Simulation summary

When a neutral vacancy on the Ti sublattice (VTi) (site 3 of 3) in NaTi<sub>5</sub>Se<sub>8</sub> (C2/m) (28-atom supercell, referenced to the pure elements) is calculated with r2SCAN-L (remark: doubtful: it includes the strain energy of another functional's geometry), the E<sub>f</sub> is 2.04 eV.
When a neutral vacancy on the Br sublattice (VBr) in a sheet of scandium oxide bromide (24-atom supercell, referenced to the pure elements) is calculated with HSE06 (remark: doubtful: it includes the strain energy of another functional's geometry), the E<sub>f</sub> is 3.80 eV.
When a neutral vacancy on the Si sublattice (VSi) (next to 2 Pd, 6 Sc and 1 Si) in Sc<sub>5</sub>Pd<sub>4</sub>Si<sub>6</sub> (C2/m) (30-atom supercell, referenced to the pure elements) is calculated with SevenNet-l3i5 (machine-learned potential), the E<sub>f</sub> is 1.96 eV.
When a neutral vacancy on the Sc sublattice (VSc) in ScCo<sub>4</sub>Al<sub>3</sub> (P4/mmm) (32-atom supercell, referenced to the pure elements) is calculated with MACE-MPA-0 (machine-learned potential), the E<sub>f</sub> is 3.21 eV.
When a neutral vacancy on the N sublattice (VN) (site 1 of 2) in Al<sub>4</sub>N<sub>3</sub>P (Cmc2<sub>1</sub>) (48-atom supercell, referenced to the pure elements) is calculated with r²SCAN, the E<sub>f</sub> is 4.40 eV.
We ran vdW-DF-C09 on a neutral Zn vacancy (11-fold site) in Sr2Ca2Zn3 (R-3m) (28-atom cell, from the pure elements) (remark: doubtful: it includes the strain energy of another functional's geometry) and found that its E<sub>f</sub> is 0.79 eV.
We ran PET-OMAD-S (machine-learned potential) on a neutral vacancy on the As sublattice (VAs) (next to 2 Hf, 3 La and 1 Zn) in LaZnHfAs<sub>3</sub> (P2<sub>1</sub>/m) (24-atom supercell, referenced to the pure elements) and found that its E<sub>f</sub> is 2.11 eV.
When a neutral vacancy on the Cs sublattice (VCs) (3-fold site) in Cs<sub>2</sub>AuCdO (P-1) (30-atom supercell, referenced to the pure elements) is calculated with HSE06 (remark: doubtful: it includes the strain energy of another functional's geometry), the E<sub>f</sub> is 1.06 eV.